Computed values

- Cu2NiSiS4 (No. 42), at T = 300 K: DFT-r2SCAN lattice thermal conductivity κ_L in the a direction 7.7 W/mK, lattice thermal conductivity along [010] 6.9 W/mK, phonon thermal conductivity parallel to c 7.2 W/mK
- C12H24MgO2 (No. 2), hole carriers: r²SCAN with spin–orbit coupling (remark: The holes are so heavy that they may hop rather than move in bands, which the calculation assumes) thermopower at 300 K for a doping level of 1e+18 cm⁻³ 690 μV K⁻¹, thermopower at 300 K for a doping level of 1e+19 cm⁻³ 491 μV K⁻¹, thermopower at 300 K for a doping level of 1e+20 cm⁻³ 290 μV K⁻¹, thermopower at 300 K for a doping level of 1e+21 cm⁻³ 67 μV K⁻¹
- CaBi(BO3)2 (R-3): DFT-r2SCAN phonon band centre 475 cm⁻¹, Debye temperature from the mean phonon frequency 911 K, largest phonon band gap 275 cm⁻¹, zero-point vibrational energy 88.3 meV atom⁻¹, constant-volume specific heat (Cv, 298 K) 0.458 J g⁻¹ K⁻¹
- defect chalcopyrite HgGa2Te4, negative charge carriers (e⁻): r²SCAN with spin–orbit coupling (remark: The undoped crystal's own electrons and holes change the coefficient by 10 μV/K or more up to 10¹⁸ per cm³ at 900 K, and the second set's often at heavier doping and lower temperature too. Those values hang on the gap, and on giving electrons and holes the same relaxation time. r2SCAN usually makes a gap too narrow. HSE06 gives these bands a gap of 1.25 eV) (PF/τ)_max (300 K) 7.0 ×10¹⁰ W/(m K² s), (PF/τ)_max (600 K) 21 ×10¹⁰ W/(m K² s), (PF/τ)_max (900 K) 40 ×10¹⁰ W/(m K² s)
- Sr2Ca(BO3)2 (No. 12), at T = 300 K: DFT-r2SCAN 50% thermal conductivity accumulation frequency at 100 nm grain size 78 cm⁻¹, 90% thermal conductivity accumulation frequency at 100 nm grain size 284 cm⁻¹
- SrMg14FeO16 (No. 47): r²SCAN+U (remark: without LO-TO splitting) highest-frequency Γ mode without LO–TO splitting 705 cm⁻¹
- NaGeTaO5 (No. 15), negative charge carriers (e⁻): r²SCAN with spin–orbit coupling (PF/τ)_max (300 K) 4.6 ×10¹⁰ W/(m K² s), (PF/τ)_max (600 K) 14 ×10¹⁰ W/(m K² s), (PF/τ)_max (900 K) 26 ×10¹⁰ W/(m K² s)
- CsNiBr3 (No. 194), at T = 300 K: r²SCAN+U+rVV10 median group velocity v_g of the heat carriers in the most thermally resistive direction 1.1 km s⁻¹, median relaxation time of heat-carrying phonons along the lowest-κ direction 7.9 ps
- ThPtIn (No. 189): PBEsol with spin–orbit coupling TCR at 300 K 0.34 % per K, electrical resistivity at 77 K 11 μΩ cm, 8 nm wire resistivity at 300 K along the best of three axes 49 μΩ cm, current-weighted electron mean free path at 300 K 7.3 nm, Drude lifetime τ_D at T = 300 K 14 fs, electronic thermal conductivity κ_e at 300 K estimated using the Wiedemann-Franz law 15 W/mK
- Sr2FeAl3O8 (No. 4), at T = 300 K: r²SCAN+U lattice thermal conductivity κ_L in the a direction 2.3 W/mK, lattice thermal conductivity along [010] 2.1 W/mK, phonon thermal conductivity parallel to c 2.2 W/mK
- Sr3V2O6 (No. 2): r²SCAN+U and HSE06 strongest IR peak position 307 cm⁻¹, intensity of the strongest IR band 1411 km/mol, ΣI_IR 8025 km/mol, max. polar LO freq. 623 cm⁻¹
- Ba2Y(CO3)2F3 (No. 60), at T = 600 K: DFT-r2SCAN size of cubic forces relative to harmonic forces in per cent for classical thermal motion 20, four-phonon percentage of the total scattering rate of heat-carrying phonons 25, wave-like tunneling share of κ_L in percent 46